Simulation summary

When the (101̄0) face of Rh₃BSb in #176 is calculated with r²SCAN, the electron work function is 4.56 eV.

When the (311) surface of MgCr2O4 in Fd-3m is calculated with r2SCAN+U+rVV10, the specific surface energy is 2.29 J/m2.

When stannite Cu₂HgGeTe₄ is calculated with r²SCAN, the ρ_calc is 6.60 g/cm3, the energy relative to the most stable decomposition products is 1 meV per atom and the crystal binding energy relative to isolated atoms is 2.80 eV per atom. In experiments on it, the density is 6.743 g/cm³ (tetragonal, calculated from X-ray cell).

We ran HSE06 on Zn₃BeO₄ in #121 and found that its computed energy gap is 3.41 eV.

When GaAlO₃ in #155 is calculated with HSE06, the heat of formation is -2.53 eV per atom.

When Ni₂Mn₃O₈ in #12 is calculated with r2SCAN+U+rVV10, the modulus of elasticity in shear is 81 GPa and the Young's modulus E is 209 GPa.

We ran r²SCAN on the (0001) face of RbZr₄S₈ in #166 and found that its r²SCAN adsorption energy of H is 1.07 eV, its ΔE_OH* (r2SCAN) is 0.194 eV and its ΔE(H*) − ΔE(OH*) computed with r2SCAN is 0.87 eV.

When MnTi16Sn3O40 in P1 is calculated with r²SCAN, the heat of formation is -3.01 eV per atom.

We ran r²SCAN on Ag₂S₃ in #43 and found that its cell volume per atom is 23.6 A^3/atom.

We ran r2SCAN+rVV10 on Ag₂ZnGeTe₂Se₂ in #5 and found that its ρ_calc is 5.87 g/cm3, its energy relative to the most stable decomposition products is 60 meV per atom and its crystal binding energy relative to isolated atoms is 3.04 eV per atom.

When the (311̄) face of Hf₂Zr₂N₃ in #12 is calculated with r2SCAN+rVV10, the electron work function is 2.95 eV.

When Ca₄S₃ in #166 is calculated with vdW-DF3-opt2, the ρ_calc is 2.41 g/cm3, the energy relative to the most stable decomposition products is 42 meV per atom and the N(EF) is 0.25 per eV per atom.

When CuAu-ordered InAlAs2 in P-4m2 is calculated with r2SCAN+rVV10, the ρ_calc is 4.80 g/cm3, the energy relative to the most stable decomposition products is 12 meV per atom and the crystal binding energy relative to isolated atoms is 3.60 eV per atom.

When the (001) face of Sc₂Mg₂Ni in #139 (NSP calculation) is calculated with r²SCAN, the specific surface energy is 0.85 J/m2.

When the (001) face of SrY₂O₄ in #62 is calculated with band alignment in G0W0 (on r2SCAN's bands), the E_vac − E_VBM (G0W0, lowest-energy surface) is 6.96 eV and the depth of the G0W0 quasiparticle conduction band edge below the vacuum level is 0.91 eV.

When ZnRu₄O₁₀ in #136 is calculated with r²SCAN, the cell volume per atom is 10.6 A^3/atom.

We ran r²SCAN on Ba8AlRh7F40 in P-1 and found that its cell volume per atom is 14.1 A^3/atom.

We ran the study of doping limits (r2SCAN, against HSE06's band edges) on ordered BeGe₀.₅Si₀.₅N₂ in #82 and found that its n-type pinning energy below the CBM is 1.28 eV, its p-type doping limit relative to the valence band maximum is 1.38 eV and its larger of the n-type and p-type doping limits is 1.38 eV.

When Li₄F₃ in #123 is calculated with r²SCAN, the modulus of elasticity in shear is 30 GPa and the Young's modulus E is 69 GPa.

When NiGaSi in F-43m is calculated with r²SCAN, the magnetization M is 0.00 Bohr magnetons per atom.

We ran r²SCAN on pyrochlore Sc2Si2O7 in Fd-3m and found that its electronic dielectric constant is 4.11, its lowest Γ-point optical vibrational wavenumber is -27 cm⁻¹ and its maximum zone-center phonon frequency with LO-TO splitting is 881 cm⁻¹.

We ran derived from HSE06, and from the study of doping limits (r2SCAN+rVV10, against HSE06's band edges) on Li₂SnSe₃ in #9 and found that its energy span from the hole-doping limit to the electron-doping limit is 1.75 eV.

We ran r²SCAN on Gd₂W₄O₁₅ in #2 (remark: the magnetic order is undecided) and found that its magnetization M is 0.00 Bohr magnetons per atom.

We ran r²SCAN on CeMnSi₂ in #63 and found that its computed energy gap is 0.00 eV.

When La₃FeO₆ in #36 (ion: Cu, by: interstitial, directions: 1) is calculated with a search for hops corrected in HSE06 (with a learned potential, which alone relaxed some or all structures), the lowest barrier to long-range interstitial Cu migration with the HSE06 hybrid functional is 0.23 eV.

When the (101̄0) face of Ni₂ZnSi₂ in #164 (NSP calculation) is calculated with r²SCAN, the specific surface energy is 1.46 J/m2.

When the (100) face of monoclinic InGaO₃ is calculated with r2SCAN+rVV10, the specific surface energy is 0.77 J/m2.

We ran r2SCANh on Ca₂₃MgTi₄O₃₂ in #65 and found that its cell volume per atom is 13.7 A^3/atom.

When the neutral Pt vacancy in AcPt₂In in #194 (Pt-rich conditions) is calculated with r²SCAN, the defect formation enthalpy ΔHf is 1.27 eV.

We ran r2SCAN+rVV10 on GeICl₃ in #11 and found that its ρ_calc is 3.01 g/cm3, its energy relative to the most stable decomposition products is 14 meV per atom and its crystal binding energy relative to isolated atoms is 2.82 eV per atom.

When CuGe2As3 in Cc is calculated with PBEsol, the surface energy weighted by Wulff facet area fractions is 0.708 J/m2, the flatness of the equilibrium crystal shape is 1.01, the equilibrium crystal shape (ECS) elongation is 1.02, the degree of sphericity of the equilibrium crystal habit is 0.96 and the 5 nm particle formation energy is 0.105 eV per atom.

We ran HSE06 on SrCeN₂ in #166 and found that its computed energy gap is 2.10 eV.